A substitutional Cu impurity at the Cr site ($\mathrm{Cu_{Cr}}$) in Cu3Au-type CrPt$_3$ (1 of 8 replaced) was studied in r²SCAN+rVV10 (remark: doubtful), where its M$_{tot}$ per cell equals 20.29 Bohr magnetons.
A substitutional Pd impurity at the Cu site ($\mathrm{Pd_{Cu}}$) in stannite Cu$_2$CdSnS$_4$ (1 of 8 replaced) was studied in DFT (PBEsol) (remark: doubtful), where its M$_{tot}$ per cell equals 0.323 Bohr magnetons and its maximum atom-resolved spin moment equals 0.114 Bohr magnetons.
The neutral F interstitial ($\mathrm{F_{i}}$) in rhombohedral CaBi$_2$RuO$_6$ (space group R3, rhombohedral) (periodic cell with 30 atoms) was studied in HISS, where its M$_{tot}$ per cell equals 7 Bohr magnetons and its maximum atom-resolved spin moment equals 1.847 Bohr magnetons.
Cl substituting for O (site 3 of 4) in Ca3Mn2O7 (space group Cmc21) (1 in 28) was studied in DFT (r2SCAN) (remark: not the ground state), where its M$_{tot}$ per cell equals 25 Bohr magnetons and its maximum atom-resolved spin moment equals 2.815 Bohr magnetons.